Calculated properties

Compound	Symmetry	Theory	Result
Sr3ScTa2O9	P-3m1	r²SCAN	Ta–O nearest-neighbor distance 1.96 Å; Sc–O nearest-neighbor distance 2.07 Å; Sr–O nearest-neighbor distance 2.83 Å
La3CoGa10	Pmmm	r²SCAN	number of 4s electrons per gallium atom in filled states 1.0; normalized first moment of the occupied Ga 4s projected density of states about EF -6.62 eV; number of 4p electrons per gallium atom in filled states 2.1; normalized first moment of the occupied Ga 4p projected density of states about EF -2.96 eV
Zr4ON3	Cmmm	r²SCAN	ε″ (interband, 3 eV) 3.4; ε″ (interband, 5 eV) 2.0
ScZrAs2	I41/amd	r²SCAN	average Bader volume of Sc 11.0 Å3; average Bader volume of Zr 14.5 Å3; average Bader volume of As 27.9 Å3